## CsCOF3(010) surface (space group P2_1/c)
r²SCAN+rVV10 results
specific surface energy: 0.19 J/m²

## CuGeF6 (space group P-1)
Boltzmann equation in r²SCAN results
remark: without scattering by spins
κL,max/κL,min at 300 K (r2SCAN, BTE): 2.06
r2SCAN BTE phonon thermal conductivity κph in the direction of poorest heat conduction at 300 K: 3.30 W/m-K
r2SCAN direction-averaged lattice thermal conductivity κL at 300 K: 5.13 W/m-K

## δ-Al3Pd2
r²SCAN, from the Fermi surface results
directionally averaged Drude plasma energy: 5.89 eV

## Ca2P2Se6 (space group P21/c)
r²SCAN+rVV10 results
crystallographic density Dx: 4.14 g cm⁻³
decomposition energy (negative if stable): -94 meV atom⁻¹
cohesive energy per atom: 3.84 eV/atom

## Zr3SrN4 (space group R-3m)
DFT (r2SCAN) results
ΔEf: -1.76 eV/atom

## PdLi2O2 (space group Immm), temperature: 600, bands: hse06, doping: 19
Boltzmann transport with scattering in proportion to the density of states (r²SCAN's bands fitted to HSE06's, with spin-orbit coupling) results
Seebeck coefficient α at 600 K for 10¹⁹ cm⁻³ electron doping with relaxation time τ ∝ 1/DOS: -421 uV/K
p-type Seebeck coefficient S (10¹⁹ cm⁻³, 600 K, DOS-proportional scattering): 493 uV/K

## Y4SiSe3 (space group I4/mmm)
r²SCAN, from the Fermi surface results
directionally averaged Drude plasma energy: 4.27 eV

## LiBS2 (space group I-42d)
ensemble Monte Carlo (on r²SCAN's valleys corrected by HSE06) results
average electron velocity over the first 50 nm at 100 kV/cm: 1.44 10⁷ cm/s
electron drift velocity at 100 kV/cm: 1.57 10⁷ cm/s

## Ca2AgTaO6 (space group P21/m)
DFT (r2SCAN) results
crystallographic density Dx: 5.99 g cm⁻³
decomposition energy (negative if stable): 62 meV atom⁻¹
cohesive energy per atom: 5.68 eV/atom

## In4Se3S (space group R3m)
r²SCAN+rVV10 results
ΔEf: -0.66 eV/atom

## pseudowollastonite-type SrSiO3
DFT (r2SCAN) results
crystallographic density Dx: 3.65 g cm⁻³
decomposition energy (negative if stable): -57 meV atom⁻¹
cohesive energy per atom: 6.27 eV/atom
experiment: density 3.65 g/cm³ (monoclinic)

## Tb5As4S (space group I4/m)
DFT (r2SCAN) results
ħω_p (r²SCAN): 3.57 eV
r2SCAN square-wire resistivity ρ (w = 8 nm, T = 300 K): 41.0 μΩ-cm
phonon contribution to the resistivity at 77 K (Ziman formula, r2SCAN meta-GGA): 2.93 μΩ-cm
Drude mean free time of electrons at 300 K from the r2SCAN functional: 19.8 fs
temperature coefficient of the phonon-limited resistivity at 300 K in r2SCAN: 0.363 % per K
resistivity ratio of the least conductive to the most conductive direction at the r2SCAN level: 1.05